First-principles data

MACE-MPA-0 (machine-learned potential) predicts that O4 V1 W1 in I4₁md (remark: doubtful: it relaxed to a cell whose proportions differ from the given one's by over 8%) has an average volume per atom of 12 Å^3/atom.
HSE06 gives ordered Cd₀.₂Hg₀.₄Zn₀.₄Se in R3m an average volume per atom of 27 Å^3/atom.